Calculated properties

crystal; functional; d(Fe-I) to the leaving ligand in the reactant [Å]; total bond order to the leaving ligand (Wiberg-Mayer analysis); relaxed force constant of the breaking bond [N/m]; Σq_Bader over the atoms of the leaving ligand, reactant state [e]; unrelaxed electronic dissociation energy [kJ mol⁻¹]
the gas-phase reaction FeI3 → FeI2 + I; PBE0-D3(BJ); 2.462; 0.87; 169; -0.38; 196